First-principles data

NH3 adsorbed on Ge(100)-(2×1), with one OH and one H on each dimer, and every OH on the same side of the row, coverage 0.78 per nm², intact by r²SCAN+rVV10 => shortest H-bond distance r(H···N), surface O-H donor 1.73 Å, largest change in N-H bond length on adsorption 0.008 Å
Ni(CO)$_4$ on hydroxylated α-cristobalite SiO$_2$(101) with 4.9 Q3 silanols per nm², coverage 0.61 per nm², intact by r²SCAN+rVV10 => length of the shortest O-H···O H-bond, measured from the surface H atom to the acceptor 2.27 Å
Si(OEt)4 adsorbed on TiN(111), with a full layer of O in the places of the next N, and H on one O in three, coverage 0.62 per nm², intact by r²SCAN+rVV10 (remark: an idealized termination) => length of the shortest O-H···O H-bond, measured from the surface H atom to the acceptor 1.80 Å, largest change in C-O bond length on adsorption 0.020 Å
HCOOH/OH:4H-SiC(0001), with each top-layer Si bonded to a single OH, coverage 1.02 per nm², intact by r²SCAN+rVV10 (remark: an idealized termination) => H-bond distance (shortest), adsorbate O-H donor, H···O acceptor 1.64 Å, largest change in O-H bond length on adsorption 0.031 Å, largest change in C-O bond length on adsorption -0.026 Å, largest change in C-H bond length on adsorption 0.001 Å
butanal adsorbed on hydroxylated α-Al2O3(0001), with 15.3 bridging OH per nm², coverage 0.73 per nm², intact by r²SCAN+rVV10 => length of the shortest O-H···O H-bond, measured from the surface H atom to the acceptor 2.00 Å, largest change in C-O bond length on adsorption 0.011 Å
HfCp(NMe2)3 adsorbed on Si(100)-(2×1), with one OH and one H on each dimer, and every OH on the same side of the row, coverage 0.85 per nm², intact by r²SCAN+rVV10 => shortest H-bond distance r(H···N), surface O-H donor 1.76 Å, largest change in Hf-N bond length on adsorption 0.051 Å, largest change in Hf-C bond length on adsorption -0.046 Å, largest change in C-N bond length on adsorption 0.019 Å
SiMe3(NEt2) adsorbed on hydroxylated monoclinic ZrO2(-111), with 4.5 bridging OH per nm², coverage 0.75 per nm², intact by r²SCAN+rVV10 => shortest H-bond distance r(H···N), surface O-H donor 1.74 Å, largest change in Si-N bond length on adsorption 0.039 Å, largest change in C-N bond length on adsorption 0.016 Å
HF adsorbed on fluorinated rutile SnO2(110), with 4.7 terminal F and 4.7 bridging F per nm², coverage 0.78 per nm², intact by r²SCAN+rVV10 => H-bond distance (shortest), adsorbate F-H donor, H···F acceptor 1.75 Å, largest change in F-H bond length on adsorption 0.017 Å